- amorphous InGaZnO4, Zn atom (bonded to 4 O; 3.15 Å from the defect) at an O vacancy (charge 0; the missing O was bonded to 1 In, 1 Ga and 1 Zn; nearest metals Ga at 1.7 Å, Zn at 1.8 Å, In at 2.4 Å, Zn at 3.2 Å and In at 3.4 Å): LAK on r2SCAN geometries (remark: such values missed their lab check; a learned potential made the glass) ⁶⁷Zn NMR quadrupolar coupling parameter C_Q 23.5 MHz